Calculated properties

clean C54-TiSi2(001) slab, Si atom (in SiH2; bonded to 2 H, and to 2 Si and 2 Ti of the surface) of reacted SiH3Cl (split into SiH3 (on Si and Ti) and Cl (on Ti)), coverage 0.64 per nm² by PBEsol ΔSCF on r2SCAN+rVV10 geometries (remark: not checked against measurements; the thin slab distorts; the surface is metastable, as it has a lower form; other products may be lower) => ΔBE(Si 2p3/2) vs. Si bonded to 3 H and Cl in SiH3Cl(g) (adsorbate-free surface work function added) -4.10 eV
amorphous In-Ga oxide (In:Ga = 2:1), O atom (bonded to 3 In and 1 Ga; 3.29 Å from the defect) at interstitial H (charge -1; as a hydroxyl; nearest metals In at 2.6 Å, In at 2.6 Å, Ga at 2.8 Å, Ga at 2.9 Å and In at 2.9 Å) by LAK on r2SCAN geometries (remark: such values missed their lab check; a learned potential made the glass; it may ionize in a larger cell; metals trap two of the electrons, and in HSE06 such forms are almost never as stable as charge +1; includes a lasting rearrangement of the glass; the sign means little, as η is near 1) => electric quadrupole coupling constant C_Q of the O-17 nucleus 3.00 MHz